Within PET-OMat, anharmonic (SCPH), static frequency at 300 K, on a structure that the potential relaxed and DFT didn't, LaIrO4 (P2_1/c, monoclinic) (temperature: 300) is found to have a lowest static optical phonon frequency at Γ (SCPH, ML potential, 300 K) of 52 cm⁻¹.
Within PET-OMat, anharmonic (SCPH), static frequency at 300 K, on a structure that the potential relaxed and DFT didn't, In2Ti2O7 (C2/m, monoclinic) (temperature: 300) is found to have a lowest static optical phonon frequency at Γ (SCPH, ML potential, 300 K) of 108 cm⁻¹.
Sc4Mg3Cu (P4/mmm, tetragonal) (temperature: 300) was studied in PET-MAD, anharmonic (SCPH), static frequency at 300 K, on a structure that the potential relaxed and DFT didn't, where its lowest static optical phonon frequency at Γ (SCPH, ML potential, 300 K) equals 67 cm⁻¹.
BaCuTeF (P4/nmm, tetragonal) (temperature: 300) was studied in PET-MAD, anharmonic (SCPH), static frequency at 300 K, on a structure that the potential relaxed and DFT didn't, where its lowest static optical phonon frequency at Γ (SCPH, ML potential, 300 K) equals 30 cm⁻¹.
Mg4In2N (I41/amd) (temperature: 300) was studied in PET-OMAD, anharmonic (SCPH), static frequency at 300 K, on a structure that the potential relaxed and DFT didn't, where its lowest static optical phonon frequency at Γ (SCPH, ML potential, 300 K) equals 62 cm⁻¹.